First-principles data

Task: estimate the r²SCAN result for Rb2NiF4 (I4/mmm).
Answer: formation energy per atom -2.71 eV per atom

Task: estimate the HSE06 defect energies in mass action result for the 4H polytype of SiC containing 10^18.3 Al dopant atoms/cm³ after 1700 °C growth in a 10^−1 bar hydrogen ambient with anion share 1 followed by annealing at 1200 °C (remark: hydrogen from H2 or its compound with the anion, whichever gives it the lower chemical potential).
Answer: log₁₀(p/cm⁻³) 17.26, log10 of the compensating charge density in e/cm³ 12.62, log10 of the solubility limit in cm⁻³ 19.65 and supersaturation of the dopant -0.992 eV

Q: What does r2SCAN+rVV10 give for Eu2IrNa2 (P-3m1)?
A: The formation energy per atom is -0.11 eV per atom.

Task: estimate the r²SCAN result for ScGaO3 (R-3).
Answer: density ρ 5.08 g/cm3, energy above the convex hull of competing phases 56 meV/atom and E_coh per atom 5.99 eV per atom

Task: estimate the VASP (PBE+U) result for Ag(100)|MgO|NiO|NiO at +1.3% strain.
Answer: work function (WF) 3.67 eV, E_ord 46.4 meV and W_sep 0.384 J m⁻²

Q: What does r²SCAN give for Si: silicon with 1 C, 1 F and 1 H added, and 3 Si removed, in charge state −1, structure 117fd5?
A: The E_rel (start = 0) is -2.91 eV.

Task: estimate the GGA-PBE result for the (100) surface of AuNa2 (I4/mcm).
Answer: vacuum work function 2.51 eV

Q: What does HSE06 give for TlBiO2 (P21/m)?
A: The theoretical band gap is 2.67 eV.

Q: What does r²SCAN give for BaPrFe2Si6 (P4mm)?
A: The formation energy per atom is -0.26 eV per atom.

Q: What does r²SCAN give for Re3W3YZr2 (P-3m1)?
A: The density ρ is 13.89 g/cm3, the energy above the convex hull of competing phases is 23 meV/atom, the E_coh per atom is 7.10 eV per atom and the Fermi-level density of states is 0.46 per eV per atom.

Task: estimate the HSE06 result for BrCdCl (Pna21).
Answer: theoretical band gap 3.21 eV

Task: estimate the r²SCAN result for Ga8Hf2Ir (P4/mmm).
Answer: volume per atom 16.9 Å3/atom

Task: estimate the VASP (PBE) result for 8 µm of 2H-AlGaN2, doped to 1e16 cm⁻³.
Answer: BV 1880 V, log10 of the tunneling current at the breakdown voltage -4.96 A/cm² and Eth for impact ionization by holes 4.01 eV

Q: What does r2SCAN+rVV10 give for the (110) surface of AuGa3Yb4 (Im-3m)?
A: The surface energy σ is 1.14 J m⁻².

Task: estimate the r2SCAN+rVV10 result for the (11-20) surface of AlHKP (P3m1).
Answer: surface energy σ 0.74 J m⁻²

Q: What does r²SCAN give for a Vac_O⁰ center in NaNi3O6 (C2/m)?
A: The total magnetic moment change ΔM upon vacancy formation is 0.00 μ_B.

Q: What does r²SCAN give for CaPd6Y (P63/mmc)?
A: The theoretical band gap is 0.00 eV.

Q: What does GGA-PBE give for CsIn5Lu4 (P4/mmm)?
A: The density ρ is 8.15 g/cm3, the energy above the convex hull of competing phases is 47 meV/atom, the E_coh per atom is 3.19 eV per atom and the Fermi-level density of states is 0.57 per eV per atom.

Task: estimate the r2SCAN+rVV10 result for pyrochlore lanthanum hafnium oxide.
Answer: density ρ 8.00 g/cm3, energy above the convex hull of competing phases -72 meV/atom and E_coh per atom 7.70 eV per atom
Measurements on La2Hf2O7 (Fd-3m) find a density of 7.84 g/cm³ (pyrochlore).

Task: estimate the an estimate of Eu²⁺'s light (r2SCAN+U ΔSCF and a learned potential's force constants, scaled to measurement) result for Ca2PN3 (Cmce).
Answer: estimated Eu²⁺ 5d–4f emission energy 1.44 eV

Q: What does r²SCAN give for S2SrY (R-3m)?
A: The net magnetic moment μ is 0.00 μB per atom.

Q: What does HSE06 give for Cs3I9Sc2 (P63/mmc)?
A: The theoretical band gap is 2.99 eV.

Q: What does HSE06 give for O4SbY (I41/a)?
A: The theoretical band gap is 4.39 eV.

Q: What does GGA-PBE give for AcSi2 (P6/mmm)?
A: The volume per atom is 23.7 Å3/atom.